* FrSeH in I4/m: DFT-HSE06 calculated min. direct gap 3.71 eV, calculated E_gap with SO coupling 3.53 eV, calculated minimum direct band gap with spin-orbit coupling 3.53 eV
* zircon-type TbAsO4: DFT-r2SCAN mn* parallel to the (001) plane 0.48 m_e, electron effective mass along c 0.45 m_e
* K2Cr2SnS6 in C2/m: DFT-r2SCAN K-site Vzz -2.75 ×10²¹ V/m², K quadrupolar asymmetry parameter ηQ 0.13, magnitude of e²qQ/h at the K site 4.01 MHz, highest nuclear quadrupole resonance frequency of potassium 2.01 MHz, Cr-site Vzz 0.40 ×10²¹ V/m², Cr quadrupolar asymmetry parameter ηQ 0.46
* Na2MgPt2O6 in C2/m: DFT-r2SCAN splitting of the top two valence bands 0.07 eV
* Hf2CuSb3 in P-4m2: DFT-r2SCAN n(Sb 5p) per atom summed over filled states 3.6, centre of gravity of the occupied Sb 5p states with respect to the Fermi energy -2.96 eV
* Ca5CuAg4 in P4/mmm: DFT-r2SCAN L* (CIELAB colour) 85, a* value -3, CIE b* 16, chroma in the CIE L*a*b* colour space 16
* HoMoO4Cl in C2/m: DFT-r2SCAN mh* along c 0.56 m_e
* La2AgP2O in C2/m: DFT-r2SCAN bulk modulus K 84 GPa
* TiV14Cr in Cmmm: DFT-r2SCAN formation energy per atom 0.03 eV/atom
* Mn2RhS4 in Imma: DFT-r2SCAN max. atomic-sphere spin moment ms 4.02 Bohr magnetons, average spin splitting in the highest 1 eV of occupied states 0.047 eV, average spin splitting within 1 eV above the conduction band minimum 0.052 eV, maximum current spin polarization 25 %, ΔE (lowest non-altermagnetic order minus lowest altermagnetic order) 7.7 meV per magnetic atom
* CaNi2Cu4 in I4/mmm: DFT-r2SCAN V/N 13.3 Å^3/atom
* LaAgSn in Pnma: DFT-r2SCAN mean atoms-in-molecules (AIM) basin volume for La 24.3 Å³, mean atoms-in-molecules (AIM) basin volume for Ag 24.2 Å³, mean atoms-in-molecules (AIM) basin volume for Sn 31.2 Å³
* CsH2F3 in P212121: DFT-r2SCAN electron effective mass along b 0.50 m_e, electron effective mass along c 0.52 m_e, electron effective mass me* along the a direction 0.54 m_e
* AlTiO3 in P1: r2SCAN+U CBM effective mass 3.80 m_e
* half-Heusler LuNiBi in F-43m: DFT-r2SCAN NN Lu–Ni separation 2.75 Å, NN Ni–Bi separation 2.75 Å
* LiCaBiF6 in P-31c: DFT-r2SCAN V/N 14.3 Å^3/atom
* RbAgMoBr6 in C2/c: r2SCAN+U+rVV10 n(Br 4p) per atom summed over filled states 5.4, mean energy of the filled bromine 4p states measured from the valence band edge -1.93 eV
* LiMn2F6 in C2: r2SCAN+U mean atoms-in-molecules (AIM) basin volume for Li 3.5 Å³, mean atoms-in-molecules (AIM) basin volume for Mn 8.9 Å³, mean atoms-in-molecules (AIM) basin volume for F 14.5 Å³
* ScMgAgIn in F-43m: DFT-r2SCAN formation energy per atom -0.35 eV/atom
* TaSb3S8 in R-3m: r2SCAN+rVV10 imaginary part of the interband dielectric function at 3 eV 4.4, imaginary part of the interband dielectric function at 5 eV 12
* Ca5Al2Sb6 in Pbam: DFT-HSE06 calculated min. direct gap 0.63 eV, calculated E_gap with SO coupling 0.55 eV, calculated minimum direct band gap with spin-orbit coupling 0.55 eV; vs experimental value: band gap 0.5 eV, optical gap 0.65 eV (Ca5Ga2As6 type, optical absorption)
* SrAgSb in P6_3/mmc: r2SCAN+rVV10 density-of-states mass of conduction electrons 1.0 m_e, effective density of states for electrons at room temperature 2.5e+19 cm⁻³, CB1–CB2 separation 0.37 eV, effective mass of holes 0.15 m_e, hole DOS effective mass 0.28 m_e, NV (300 K) 3.8e+18 cm⁻³
* C12H10Li2N4O10 in P2_1/m: r2SCAN+rVV10 effective mass of electrons at an angle of 3° to the crystallographic a axis 2.0 m_e, electron effective mass along b 11 m_e, me* (3° from c*) 16 m_e
* CsTlPuTe3 in P2_1/m: r2SCAN+rVV10 total magnetic moment per atom 0.74 Bohr magnetons per atom
* DyRuB2 in Pnma: DFT-r2SCAN bare plasma frequency ωpl 2.24 eV, rms band velocity at the Fermi level 1.91 ×10⁵ m/s, product of resistivity and mean free path 20.7 ×10⁻¹⁶ Ω m², minimum plasma energy ħω_p 2.16 eV, maximum Drude plasma frequency 2.34 eV, ρλ along the most favorable axis 19.7 ×10⁻¹⁶ Ω m²
* CaCu3Ga2 in Cmcm: DFT-r2SCAN magnitude of e²qQ/h at the Ga site 15.3 MHz, highest nuclear quadrupole resonance frequency of gallium 7.73 MHz
* Rb2KIrF6 in Fm-3m: DFT-r2SCAN r2SCAN-calculated gap in the absence of spin-orbit effects 3.15 eV
* Ba2Ag2Zn3 in C2/m: DFT-r2SCAN real permittivity ε′ at 633 nm -7.2, imaginary part of the dielectric function at 633 nm 10
* Sc5Rh6Cu in Immm: DFT-r2SCAN real permittivity ε′ at 633 nm -3.7, imaginary part of the dielectric function at 633 nm 14
* Na2USnS4 in P2/m: DFT-r2SCAN CBM effective mass 8.70 m_e
* Ti5VZn4 in P4/mmm: DFT-r2SCAN bulk modulus K 124 GPa
* CsLiTiCl6 in P312: r2SCAN+rVV10 CBM effective mass 11.00 m_e